Simulation summary

compound  symmetry  system  functional  remark  result
Al2O3(0001) (R-3c)/SiC2N4(111) (Pn-3m) junction  -  -  r2SCAN+rVV10  -  work of separation W_sep 1.24 J/m2
LaInF6  Fm-3m, cubic  electrons  HSE06+SOC  -  thermopower S with 1e+18 carriers/cm³ at 300 K -445 μV K⁻¹; thermopower S with 1e+19 carriers/cm³ at 300 K -251 μV K⁻¹; thermopower S with 1e+20 carriers/cm³ at 300 K -91 μV K⁻¹; thermopower S with 1e+21 carriers/cm³ at 300 K -21 μV K⁻¹
Co3IrGa4  I4/mmm  -  r2SCAN  -  principal component of the electric field gradient at the iridium site -4.13 ×10²¹ V/m²; Ir quadrupolar asymmetry parameter ηQ 0.00; absolute value of eQV_zz/h at the iridium nucleus 81.5 MHz; highest ν_NQR(Ir) 40.8 MHz
ScPt2Ga  P63/mmc, hexagonal  -  r2SCAN  -  principal component of the electric field gradient at the platinum site -18.0 ×10²¹ V/m²; Pt quadrupolar asymmetry parameter ηQ 0.00
CoNi12Sb3  P4/mmm, tetragonal  -  r2SCAN+SOC  -  orbital magnetic moment of cobalt with spins along c 0.089 Bohr magnetons; mL(Co) with spins along the a direction 0.080 Bohr magnetons
Al0.7Si0.3N1.1/GaN interface  -  -  r2SCAN  a learned potential made the glass  density of the insulating layer 2.950 g/cc; electronic dielectric constant of the gate insulator 4.165
BiSb3Te3S3  Cm, monoclinic  electrons  r2SCAN+SOC  The undoped crystal's own electrons and holes change the coefficient by 10 μV/K or more up to 10¹⁹ per cm³ at 600 K and up to 10¹⁹ at 900 K, and the second set's often at heavier doping and lower temperature too. Those values hang on the gap, and on giving electrons and holes the same relaxation time. r2SCAN usually makes a gap too narrow. HSE06 gives these bands a gap of 0.27 eV  maximum power factor per unit relaxation time (PF/τ) for Seebeck magnitudes ≥ 100 μV/K at 900 K 30 ×10¹⁰ W/(m K² s)
Hf2N2S  Immm, orthorhombic  electrons  HSE06+SOC  -  thermopower S with 1e+18 carriers/cm³ at 900 K -724 μV K⁻¹; thermopower S with 1e+19 carriers/cm³ at 900 K -526 μV K⁻¹; thermopower S with 1e+20 carriers/cm³ at 900 K -332 μV K⁻¹; thermopower S with 1e+21 carriers/cm³ at 900 K -164 μV K⁻¹